DFT results

According to r2SCAN+rVV10, a W atom (in C5O5W; bonded to 5 C, and to 3 Ru of the surface) of the adsorbed product of the step W(CO)6 → W(CO)5* + CO* on bare Ru(0001) (coverage 0.99 per nm²) (remark: the product may have lower forms) has a shortest W–C bond length of 2.02 Å, a maximum bond distance r_max(W–C) of 2.20 Å, a minimum W–Ru bond distance to the substrate of 2.64 Å, a largest W(adsorbate)–Ru(surface) bond distance of 3.23 Å and a vertical position with respect to the top non-H surface atom prior to adsorption of 2.2 Å.